Calculations on CsPd(SO4)2 (P-1, No. 2) with r2SCAN yield an electron density of states mass of 5.2 m_e, an effective density of conduction states at 300 K of 3e+20 per cm³, a distance to the next conduction band of its spin of 2.23 eV, a distance to the conduction bottom of the other spin of 2.19 eV, a hole mass of 7.1 m_e and a hole density of states mass of 9.3 m_e.
Calculations on C16H20N2O2 (P1, No. 1) with r²SCAN+rVV10 yield a nearest neighbours (C–H) of 1.08 Å, a nearest neighbours (C–O) of 1.23 Å, a nearest neighbours (C–N) of 1.34 Å and a nearest neighbours (C–C) of 1.39 Å.
Calculations on C13H13BrO3 (Cc, No. 9) with r²SCAN+rVV10 yield an electron mass (at 5° from [101]) of 2.9 m_e, an electron mass (along b) of 3.5 m_e and an electron mass (at 20° from a) of 15 m_e.
With r²SCAN+rVV10 shifted to the HSE06 gap, we obtain for Li2PbGeCl6 (R3, No. 146) a refractive index at 589 nm (across c) of 2.02 and a refractive index at 589 nm (along c) of 2.01.
With HSE06, we obtain for CrTa2O5N (C2/m) a calculated least direct gap of 3.21 eV and a calculated band gap with spin-orbit coupling of 3.14 eV.
With r²SCAN+rVV10, we obtain for the 121Sb Mössbauer spectrum of Rb3SbS3 (P213) an isomer shift against InSb (Sb) of -2.07 mm/s, a quadrupole coupling (Sb) of 11.63 mm/s, a field gradient Vzz (Sb) of -26.5 ×10²¹ V/m² and a field gradient's asymmetry (Sb) of 0.00.
Calculations on IrAl2 (Cmcm) with r2SCAN yield a permittivity at 633 nm (ε1) of 7.0 and a permittivity at 633 nm (ε2) of 7.3.
Calculations on C12H14CuO7P2 (C2/c, No. 15) with r²SCAN+rVV10 yield an electron mass within layers of 35 m_e, an electron density of states mass of 11 m_e, an effective density of conduction states at 300 K of 9.6e+20 per cm³, a distance to the next conduction band of its spin of 2.34 eV, a hole mass of 35 m_e and a hole mass within layers of 24 m_e.
With r2SCAN, we obtain for Na4RhPu3S8 (R-3m) a site moments (Rh) of 0.23 μB and a site moments (Pu) of 4.66 μB.
With r²SCAN+rVV10, we obtain for LiIn2PaTe4 (P2/m, No. 10) a states at the Fermi level per eV per atom of its element (In 5s) of 0.015, a states at the Fermi level per eV per atom of its element (In 5p) of 0.019, a states at the Fermi level per eV per atom of its element (Pa 6d) of 0.068, a states at the Fermi level per eV per atom of its element (Pa 5f) of 0.99, a states at the Fermi level per eV per atom of its element (Te 5s) of 0.001 and a states at the Fermi level per eV per atom of its element (Te 5p) of 0.010.
With r²SCAN+rVV10, we obtain for RbAuNpSe3 (Cmcm) an energy above hull of 0.0 meV/atom, a cohesive energy of 4.23 eV/atom, a density of 7.52 g/cm³ and a formation energy with spin-orbit coupling of -1.270 eV/atom.
Calculations on La2MgFe2 (Cmmm, No. 65) with r2SCAN yield a mean Bader charge (La) of 1.01 e, a mean Bader charge (Mg) of 0.18 e and a mean Bader charge (Fe) of -1.10 e.